Simulation summary

compound	space group	functional	rigidity modulus [GPa]	modulus of elasticity in tension [GPa]
orthorhombic Na-Hg compound Na5Hg2	Ibam	r²SCAN	6	16
trigonal palladium germanide Pd25Ge9	P-3	r²SCAN	37	103
hexagonal zirconium gallium carbide Zr3GaC2	P63/mmc	r²SCAN	113	272
orthorhombic PtSbI	Pmmn	r2SCAN+rVV10	19	47
In7VSe20	P1	r2SCAN+rVV10	11	27
trigonal Li-Sn compound Li13Sn5	P-3m1	r2SCAN+rVV10	27	63
PdMo7Se16	P1	r2SCAN+rVV10	27	68
CaBi2O4	C2/m	r²SCAN	29	72